DFT results

Calculations on the reaction O-H* + Y(MeCp)3 → O-Y(MeCp)2* + MeCpH (first ligand exchange) on hydroxylated α-Al2O3(0001), with 15.3 bridging OH per nm² (1.37 nm² cell) with HSE06-D3(BJ)//r²SCAN+rVV10 (remark: r2SCAN+rVV10 missed its lab check on barriers) yield an E_act (adsorbed reactants → TS) of 1.53 eV, an ETS relative to the separated reactants of 0.24 eV, a ΔE‡_rev (adsorbed products → TS) of 1.07 eV and an overall energy barrier including desorption (largest rise from any state to a subsequent one) of 1.53 eV. With HSE06 on r²SCAN geometries, we obtain for an O atom (neighbours Zn at 1.89 Å (which has 3 O), Zn at 1.91 Å (4 O), Zn at 1.92 Å (4 O); 2.89 Å from the defect) at an O vacancy holding one H (charge -1; as H on metal; the missing O was bonded to 1 In and 3 Zn; nearest metals Zn at 1.5 Å, Zn at 1.9 Å, In at 2.2 Å, Zn at 2.7 Å and Zn at 2.9 Å) in amorphous In-Zn oxide (In:Zn = 1:3) (remark: such values missed their lab check; a learned potential made the glass; it may ionize in a larger cell; metals trap two of the electrons, and in HSE06 such forms are almost never as stable as charge +1; the sign means little, as η is near 1) a ¹⁷O NMR quadrupolar coupling parameter C_Q of 2.67 MHz and an asymmetry parameter of the nuclear quadrupole interaction of 0.92. Calculations on a free-standing (100) film of 6 cation layers cut from polar orthorhombic (Pca21) Hf0.5Zr0.5O2 (polar axis c, Hf and Zr in alternate planes, 1×2 cell, bare, doped with 1 La for Hf and 1 F for O per 51 Å² cell, dopants in the middle layers) with r²SCAN+rVV10 (remark: not checked against measurements) yield a mean effective co-ordination number of lanthanum of 7.4, an average length of the bonds formed by lanthanum of 2.388 Å, a ⟨q_Bader⟩ of La of 2.17 e, a mean number of cations bound to F of 3, an average length of the bonds formed by fluorine of 2.240 Å and a ⟨q_Bader⟩ of F of -0.80 e. Calculations on a Zn atom (bonded to 4 O; 2.81 Å from the defect) at an O vacancy (charge +2; the missing O was bonded to 1 Ga and 3 Zn; nearest metals Zn at 1.7 Å, Ga at 2.3 Å, Ga at 2.6 Å, Zn at 2.8 Å and Zn at 2.8 Å) in amorphous In-Ga-Zn oxide (In:Ga:Zn = 1:3:6) with r²SCAN (remark: not checked against measurements; a learned potential made the glass; includes a lasting rearrangement of the glass; without the cell's charged background, about 0.2 eV higher per unit of positive charge; with the core hole its sign may differ) yield a Zn 1s binding energy shift in the initial-state approximation, relative to the Zn mean in the pristine film of 0.40 eV and a defect-induced initial-state shift in the Zn 1s binding energy of the same atom of 0.11 eV. Calculations on a C atom (bonded to 3 H and N; one of 6 alike) of intact adsorbed SiH(NMe2)3 on p(2×2) asymmetric-dimer reconstruction of clean Ge(100) (areal coverage of 0.78 per square nanometer) with HSE06 ΔSCF on r²SCAN+rVV10 geometries (remark: not checked against measurements) yield a C 1s BE shift relative to C coordinated to 3 H and one N in tris(dimethylamino)silane (TDMAS) vapor of 0.99 eV. With RPBE, we obtain for interstitial B at the Si-terminated NiSi₂(111)–Ta-terminated WC-type TaN(0001) coincidence boundary (area per solute 0.88 nm², supercell with 7:12 surface cells, rotation angle 10.9°, in-plane strains in TaN of -1% and -1%) (remark: not checked against measurements; an idealized interface, with no sites tried inside the TaN) a ground-state-site segregation energy from an interstitial site in bulk NiSi₂ (negative if energetically favourable) of -3.01 eV. With LAK with a full core hole on r²SCAN geometries, we obtain for an O atom (neighbours Ga at 1.89 Å (which has 4 O), In at 2.13 Å (5 O), In at 2.19 Å (6 O)) in amorphous In-Ga-Zn-O (In:Ga:Zn = 10:1:1) (pristine, quenched model 5, 1 eV broadening, energies calibrated against the measured ZnO peak) (remark: not checked against measurements; a learned potential made the glass) an O K-edge absorption cross section at the 1st of 3 peaks of 0.92 Mb, an absolute height of the 2nd of 3 peaks in the oxygen K-edge absorption spectrum of 0.90 Mb and an O K-edge XANES peak cross-section (peak 3 of 3) of 0.38 Mb. Calculations on atomic H on C₆H₆-precovered Mo(321) (1.8 C₆H₆/nm²) (in-plane cell area 1.67 nm²) with rev-vdW-DF2 (remark: this method missed its lab check on clean surfaces; the clean surface's cell may differ in width) yield a change in adsorption energy relative to the clean surface (positive = weaker binding) of 0.03 eV.